formula & space group & theory & result \\
\hline
LaPdAu$_{4}$ & P-6m2, hexagonal & DFT (r2SCAN) & imaginary dielectric function ε$_{2}$ (interband only) at 3 eV 9.8; imaginary dielectric function ε$_{2}$ (interband only) at 5 eV 5.7 \\
Sc2PdPtGa4 & Amm2 & DFT (r2SCAN) & imaginary dielectric function ε$_{2}$ (interband only) at 3 eV 12; imaginary dielectric function ε$_{2}$ (interband only) at 5 eV 8.9 \\
SrRhGa$_{4}$ & Cmcm, orthorhombic & DFT (r2SCAN) & imaginary dielectric function ε$_{2}$ (interband only) at 0.5 eV 109; imaginary dielectric function ε$_{2}$ (interband only) at 0.75 eV 73; imaginary dielectric function ε$_{2}$ (interband only) at 1 eV 43; imaginary dielectric function ε$_{2}$ (interband only) at 1.25 eV 36; imaginary dielectric function ε$_{2}$ (interband only) at 1.5 eV 28; imaginary dielectric function ε$_{2}$ (interband only) at 2 eV 19 \\
LiYb3Cd2 & P-3m1 & DFT (r2SCAN) & imaginary dielectric function ε$_{2}$ (interband only) at 0.5 eV 86; imaginary dielectric function ε$_{2}$ (interband only) at 0.75 eV 51; imaginary dielectric function ε$_{2}$ (interband only) at 1 eV 29; imaginary dielectric function ε$_{2}$ (interband only) at 1.25 eV 18; imaginary dielectric function ε$_{2}$ (interband only) at 1.5 eV 12; imaginary dielectric function ε$_{2}$ (interband only) at 2 eV 7.6 \\